Calculated properties

Calculations on an In atom (bonded to 5 O; to 6 O without the defect; 2.34 Å from the defect) at an O vacancy holding two H (charge 0; as two H on metals; the missing O was bonded to 3 In; nearest metals In at 1.8 Å, In at 2.2 Å, In at 2.3 Å, In at 3.1 Å and In at 3.3 Å) in a-InZnO (In:Zn = 5:1) with HSE06 on r2SCAN geometries (remark: such values missed their lab check, which had only other elements; a learned potential made the glass; includes a lasting rearrangement of the glass) yield a ¹¹⁵In NMR quadrupolar coupling parameter C_Q of -104 MHz.
With r2SCAN-D4/SMD//B3LYP-D4, we obtain for the wet-chemical oxidation of the In-As bond in InAs (In(OH)2(H2O)-AsH2 cluster) by aqueous H2O2 containing H3O⁺ (3 extra waters included explicitly, relative to the preassociated etchant at 1 M, multistep oxidation path) (remark: this method missed its lab check; B3LYP-D4 and ωB97M-V disagree, so the saddle may be misplaced; the metal has fewer neighbors than in many solids, so may react far more easily than its film; the metal may hold too few waters; ωB97M-V's barriers on metals are below measured ones) a largest free energy barrier at 25 °C measured from the reactants or any preceding minimum of 57.5 kJ/mol and a decadic logarithm of the Eyring–Polanyi rate per bond in s⁻¹ at 25 °C with the pre-formed etchant complex at 1 mol dm⁻³ of 2.7.
With a mean-field microkinetic model on RPBE//rev-vdW-DF2 (worse than guessing on published processes), we obtain for thermal ALD of CuAl on Al/Cu-terminated η2-CuAl(001) (axes b < c < a) from [Cu(Me-amd)]2, then Al(C2H5)3 (doses: 10 Pa for 2 s then 100 Pa for 10 s, with 5 s purges, Me-amd: N,N'-dimethylacetamidinate) (remark: this model missed its lab check; growth from the precursor alone may be false; the precursor already loosens a ligand as it lands; the model has no sink for the precursor's carbon, so any that stays limits growth; no growth of CuAl; that may be false, as this functional puts deposition too far uphill) a net Al growth per cycle at 100 °C of 0.00 atoms/nm² and a net Cu growth per cycle at 100 °C of 0.00 atoms/nm².
Calculations on the reaction Rh(cyclo[C(CHCH3)CHCHCHCH])(chd)* → Rh(chd)* + cyclo[C(CHCH3)CHCHCHCH]* on Rh(100) (chd: 1,3-cyclohexadiene) with harmonic transition-state theory on RPBE//rev-vdW-DF2 (remark: a bond is so stretched that an adsorbate may be little more than its pieces; an adsorbate's ring lies on the surface, and has nearly left its metal; the barrier may be far too high, as the path may not begin at the reactant's lowest pose; the path may not begin at the reactant's pose; DFT didn't follow the whole path) yield a log10 k_fwd (s⁻¹) at 200 °C of 8.4, a log10 k_fwd (s⁻¹) at 300 °C of 9.2 and a log10 k_fwd (s⁻¹) at 400 °C of 9.7.